Calculated properties

At the r2SCAN level, C substituting for N in RhCo3N in Pm-3m (1 in 8) (remark: doubtful) shows a net spin moment of the cell of 52.77 μB.
At the r2SCAN+D3(BJ) level, a phosphorus-for-sulfur substitution (PS) in HfSn3S2Se6 in P2/m (1 in 4) shows a net spin moment of the cell of 0.927 μB and a largest spin moment on one atom of 0.435 μB.
At the PBEsol+SOC level, a nickel-for-zinc substitution (NiZn) (site 1 of 2) in monoclinic zinc diarsenide (1 in 8) (remark: doubtful: the moment doesn't fit the electron count, so bands are partly filled on this k-mesh) shows a net spin moment of the cell of 0.542 μB, a largest spin moment on one atom of 0.261 μB and a largest orbital moment on one atom, in size of 0.024 μB.
At the PBEsol level, a neutral copper-on-indium antisite defect (CuIn) in GdCu4In in F-43m (24-atom cell) (remark: doubtful) shows a net spin moment of the cell of 28.55 μB and a largest spin moment on one atom of 6.808 μB.